{"formula": "the reaction CH3CH2CH2CH3* → CH3CH2CH2CH2* + H* on Rh(100)", "xc": "optB88-vdW//rev-vdW-DF2", "remark": "the same calculation in rev-vdW-DF2 missed its lab check", "activation barrier from the adsorbed reactant [eV]": 0.58, "energy of the transition state relative to the gas-phase reactant [eV]": -0.07}
{"formula": "dissociation of adsorbed CH3CH2OH into adsorbed CH3CHOH and H on O-precovered Ru(0001) (9.8 O atoms per nm²)", "case": "surface cell area 1.02 nm²", "xc": "rev-vdW-DF2", "remark": "this method missed its lab check on clean surfaces' barriers; the barrier may be too high, as the path starts above the reactants' lowest state", "activation barrier from the adsorbed reactant [eV]": 1.20, "reverse activation barrier from the separately adsorbed products [eV]": 0.42, "energy of the transition state less that on the clean surface, both relative to the gas [eV]": 0.23}
{"formula": "reaction Ir(CH2CHCHCH2)(Cp)* → Ir(Cp)* + CH2CHCHCH2* on Ir(111) precovered with 7.4 O per nm²", "case": "surface cell area 1.61 nm²", "xc": "rev-vdW-DF2", "remark": "this method missed its lab check on clean surfaces' barriers; DFT didn't follow the whole path", "activation barrier from the adsorbed reactant [eV]": 0.91, "energy of the transition state relative to the gas-phase reactant [eV]": -0.23}
{"formula": "the reaction Al(acac)(CH3)2* → Al(CH3)2* + acac* on Al-terminated Ni2Al3(10-11)", "case": "acac: acetylacetonate", "xc": "r2SCAN+rVV10//rev-vdW-DF2", "remark": "the same calculation in rev-vdW-DF2 missed its lab check; DFT didn't follow the whole path", "activation barrier from the adsorbed reactant [eV]": 1.35, "energy of the transition state relative to the gas-phase reactant [eV]": -1.60}
{"formula": "reaction Al(C2H5)3* → Al(C2H5)2* + C2H5* on Al-terminated RuAl(100) precovered with 1.9 dmbd per nm²", "case": "1.61 nm² cell, dmbd: 2,3-dimethylbutadiene", "xc": "optB88-vdW//rev-vdW-DF2", "remark": "the same calculation in rev-vdW-DF2 missed its lab check on clean surfaces' barriers; the layer rearranges into a higher form than its reference, and a lower one may exist", "activation barrier from the adsorbed reactant [eV]": 1.47, "energy of the transition state relative to the gas-phase reactant [eV]": 0.42}
{"formula": "the reaction Al(C2H5)3* → Al(C2H5)2* + C2H5* on Al-terminated θ-CuAl2(001) precovered with 1.1 hfac per nm²", "case": "1.83 nm² cell, hfac: hexafluoroacetylacetonate", "xc": "rev-vdW-DF2", "remark": "this method missed its lab check on clean surfaces' barriers; the surface itself rearranges", "activation barrier from the adsorbed reactant [eV]": 0.21, "energy of the transition state relative to the gas-phase reactant [eV]": -1.19}
{"formula": "dissociation of adsorbed HCOOH into adsorbed CHOH and O on I-precovered Mo(110) (5.3 I atoms per nm²)", "case": "surface cell area 1.12 nm²", "xc": "r2SCAN+rVV10//rev-vdW-DF2", "remark": "the same calculation in rev-vdW-DF2 missed its lab check on clean surfaces' barriers", "activation barrier from the adsorbed reactant [eV]": 0.17, "reverse activation barrier from the separately adsorbed products [eV]": 1.23, "energy of the transition state less that on the clean surface, both relative to the gas [eV]": 0.62}
{"formula": "SiH4* ⟶ SiH3* + H* on a 3.4 nm⁻² EtCp-precovered, Si-terminated CoSi2(111) surface", "case": "surface cell area 1.49 nm²", "xc": "optB88-vdW//rev-vdW-DF2", "remark": "the same calculation in rev-vdW-DF2 missed its lab check on clean surfaces' barriers; the layer has a lower arrangement that the search missed; the barrier may be too high, as the path starts above the reactants' lowest state; DFT didn't follow the whole path", "activation barrier from the adsorbed reactant [eV]": 0.78, "energy of the transition state relative to the gas-phase reactant [eV]": 0.44}
{"formula": "CHCN* dissociation into CH* and CN* on the Hf/N-terminated HfN(100) surface", "xc": "rev-vdW-DF2", "remark": "this method missed its lab check; the barrier may be too low, as DFT didn't follow the whole path", "activation barrier from the adsorbed reactant [eV]": 2.53}
{"formula": "the reaction Zr(C2H5)CpCl2* → ZrCpCl2* + C2H5* on Al-terminated D023-ZrAl3(110)", "xc": "RPBE//rev-vdW-DF2", "remark": "a bond is so stretched that an adsorbate may be little more than its pieces; the top lies below the separated reactants or products", "activation barrier from the adsorbed reactant [eV]": -0.03}
{"formula": "the reaction Cu(Cp)* → Cu(cyclo[CCHCHCHCH])* + H* on Al/Cu-terminated η2-CuAl(001) (axes b < c < a)", "xc": "optB88-vdW//rev-vdW-DF2", "remark": "the same calculation in rev-vdW-DF2 missed its lab check", "activation barrier from the adsorbed reactant [eV]": 1.33}
{"formula": "loss of one H atom from adsorbed CH3CHO to the surface, forming CH3CO* and H*, on Al-terminated NiAl(100)", "xc": "optB88-vdW//rev-vdW-DF2", "remark": "the same calculation in rev-vdW-DF2 missed its lab check", "activation barrier from the adsorbed reactant [eV]": 0.63, "energy of the transition state relative to the gas-phase reactant [eV]": -1.96}